DFT results

Nb-Mo-Ru-Co compound NbMoRuCo (F-43m), under uniaxial strain of +1.2% in the [111] direction by AM05 => magnetic moment 0.15 μB per atom
Zr2MnIn (P4/mmm), at 7.5 GPa by DFT-r2SCAN => magnetic moment 0.74 μB per atom
Mn-Ni-Al compound MnNi3Al2 (P4/mmm) by SCAN => magnetic moment 0.77 μB per atom
Sc-Mn-Ga compound ScMn2Ga4 (I4/mmm) by WC => magnetic moment 0.59 μB per atom
HfVCSi (R3m) by DFT-PBEsol => magnetic moment 0.09 μB per atom
iron zinc lead oxide FeZnPb2O6 (R3), ε = +3% along [0001], all other strain components zero by SOGGA => magnetic moment 0.41 μB per atom
Ta-Mn-Ni-Rh compound TaMnNiRh (I-4m2), using the TaMnIrRh cell parameters by TM => magnetic moment 0.00 μB per atom
silver manganese sulfide AgMnS2 (R3m) by SCAN (remark: doubtful: the result may owe much to the strain of another method's geometry) => magnetic moment 0.51 μB per atom
cobalt germanide Co3Ge (P63/mmc) by PBEsol+SOC => magnetic moment 0.81 μB per atom
Sc-Ti-Mn-Pt compound Sc4TiMnPt6 (P-3m1) by DFT-r2SCAN => magnetic moment 0.32 μB per atom
nickel zinc antimonide Ni9ZnSb2 (P4/mmm) by r2SCAN+SOC => magnetic moment 0.08 μB per atom
NbCu2 (Fd-3m) by rSCAN => magnetic moment 0.43 μB per atom
TiCo5 (F-43m) by vdW-DF-cx+SOC (remark: doubtful) => magnetic moment 1.07 μB per atom
Co3Pt2Pd5 (P4/mmm) by DFT (LDA) => magnetic moment 0.76 μB per atom
Ru-Mn-Al compound RuMn2Al3 (P4/mmm) by WC => magnetic moment 0.69 μB per atom
manganese zirconium oxide MnZrO3 (R3c), biaxial ε_∥ = +0.75%, (0001) plane by DFT-r2SCAN => magnetic moment 0.00 μB per atom